According to DFT (r2SCAN), NaTa(BO$_3$)$_2$ (R$\bar{3}$) has a ΔH$_f$ of -2.7 eV/atom. At the DFT (r2SCAN) level, BaCu$_5$S$_4$ (I$\bar{4}$m2) shows a ΔH$_f$ of -0.7 eV/atom.